[SCAN] TiW2 (I4/mmm): DOS within ~0.2 eV of E_F = 0.945 states/eV per atom, mean magnitude of the group velocity on the Fermi surface = 4.213 10⁵ m/s
[LAK] Ga4N3P (P3m1), -4.5% biaxial strain in the (10-10) plane: DOS within ~0.2 eV of E_F = 0.032 states/eV per atom